{"formula": "polar orthorhombic (Pca21) ZrO₂ with Sr on 3.12% of the cation sites and compensating vacancies on 1.56% of the O sites", "case": "(111) film at 0% biaxial strain, one quasi-random Zr31SrO63 cell", "xc": "GGA-PBEsol", "remark": "not checked against measurements", "⟨ε^S⟩, static relative permittivity": 26.5, "static dielectric constant normal to the film at fixed strain": 27.0, "mean high-frequency relative permittivity": 5.44, "κ along the long axis a (static, fixed strain)": 22.8, "ε22(0), electronic plus ionic, at fixed strain": 28.3, "κ along the polar axis c (static, fixed strain)": 28.4}
{"formula": "ZrO₂ with the monoclinic P21/c structure, Ni acceptors on 3.12% of the cation sublattice, O-site vacancies (1.56%) providing charge compensation", "case": "stress-free, one quasi-random Zr31NiO63 cell", "xc": "DFT-LDA", "⟨ε^S⟩, static relative permittivity": 19.3, "smallest principal component of the clamped static dielectric tensor": 16.1, "intermediate principal value of the clamped static dielectric tensor": 20.0, "ε_max^S (static, largest principal value)": 21.6}